* Ba2IrO5 [Pnma]: DFT (r2SCAN) modulus of rigidity (G) 48 GPa, tensile modulus 123 GPa